First-principles data

We ran r2SCAN on the (201) surface of RbKTa2Te2O12 (C2221) (remark: may be polar) and found that its surface energy σ is 1.23 J m-2.